DFT results

the aqueous cleavage of the Ti-N bond of TiF3-NH2 (a cluster model of the oxidised surface of a nitride of Ti) by HF with H3O⁺, 3 further explicit waters, etchant at 1 mol/L, its parts already together, a path on which the metal first binds the new group; PBE0-D3(BJ)/SMD//B3LYP-D4 (remark: this method missed its lab check; the change with temperature is unreliable; the metal has fewer neighbors than in many solids, so may react far more easily than its film; the metal may hold too few waters; ωB97M-V's barriers on metals are below measured ones); base-10 logarithm of the per-bond Eyring rate in s⁻¹ at 80 °C and a pre-associated etchant concentration of 1 mol L⁻¹ 3.6
the aqueous oxidation of the Ge-Ge bond of GeH2(GeH3)-GeH3 (a cluster model of germanium) by HO2⁻, 3 further explicit waters, etchant at 1 mol/L, one-step oxidation; PBE0-D3(BJ)/SMD//B3LYP-D4 (remark: this method missed its lab check; the change with temperature is unreliable; ωB97M-V's barriers for Ge and SiGe are far above those from measured etch rates); lg(k/s⁻¹) per bond from Eyring theory at 80 °C and c(etchant) = 1 mol/L -4.8